{"formula": "cubic perovskite sodium tantalate", "xc": "LDA+SOC", "theoretical band gap [eV]": 2.13, "observed": "NaTaO3 (orthorhombic, Pnma): band gap 4.1 eV (direct)"}
{"formula": "InGaS2", "sg": "R3m", "case": "+1% biaxial strain in the (0001) plane", "xc": "HSE06@PBE", "theoretical band gap [eV]": 1.39}
{"formula": "Zn4SnSeTe4", "sg": "P4mm", "xc": "MS2", "theoretical band gap [eV]": 0.00}
{"formula": "diplatinum silicide (Pt2Si)", "sg": "I4/mmm", "case": "+3.6% biaxial strain in the (110) plane", "xc": "vdW-DF", "theoretical band gap [eV]": 0.00}
{"formula": "LaNiAg", "sg": "P-62m", "xc": "PBE", "theoretical band gap [eV]": 0.00}
{"formula": "GaSbI", "sg": "P-3m1", "xc": "LDA", "theoretical band gap [eV]": 0.00}
{"formula": "Sc3BiO6", "sg": "R3", "xc": "PBE", "theoretical band gap [eV]": 3.09}
{"formula": "aluminum antimonate (AlSbO4)", "sg": "P3121", "case": "+1.5% biaxial strain in the (0001) plane", "xc": "HSE06@PBE", "theoretical band gap [eV]": 4.42}